Simulation summary

Compound	Space group	System	Method	Result
NbCoCu	Amm2	-	r2SCAN meta-GGA	lattice constant a 7.954 Å; lattice constant b 4.761 Å; lattice constant c 8.462 Å
L12 TaCo3	Pm-3m	Mn substituting for Ta, 1 in 8	MACE-MPA-0 (machine-learned potential)	substitution energy 1.4 eV
Fe9PtPd2	P-3m1	(0001) surface plane, 6.4 Å thick	DFT (PBEsol)	surface energy 2.2 J/m2
Ti2Pt2InSb	I-42d	-	MS0	volume 20 Å³/atom